First-principles data

| crystal | symmetry | case | functional | formation energy [eV/atom] |
|---|---|---|---|---|
| H4MnTi | P4/mmm, #123 | - | PBEsol | -0.3 |
| platinum monoboride | R-3m, #166 | - | PBE | -0.2 |
| C6Ca2FeN6 | P-31m, #162 | - | r²SCAN+rVV10 | -0.4 |
| Mo6Te8Tl5 | Pm, #6 | spin polarization neglected | r²SCAN | -0.3 |
| O6SnTi2 | P2_1/c, #14 | - | r²SCAN | -2.8 |
| Mg4V2O9 | P-1 | no spin | r²SCAN | -2.7 |
| CaPd4RbTl2 | P2/m, #10 | - | r²SCAN | -0.3 |
| B4LiSe3 | R-3, #148 | - | r²SCAN | -0.3 |
| Cs4HgP2 | R-3m | - | PBE | -0.4 |
| CsMgO4Ta | I-4, #82 | - | r²SCAN | -2.8 |
| As2BrCl6K | Ima2, #46 | - | r²SCAN+rVV10 | -1.1 |
| HgSnSr2Te4 | P4/mmm, #123 | - | HSE06 | -1.0 |